Simulation summary

## 4H-SiC in P63mc, Ti atom occupying a Si lattice site, lowest-energy structure taken separately for each charge
hybrid DFT (HSE06) results
remark: a charge isn't stable at this strain; not checked against measurements
thermodynamic transition level ε(0/-1) relative to the valence band maximum under -2% biaxial strain in the (001) plane: 3.079 eV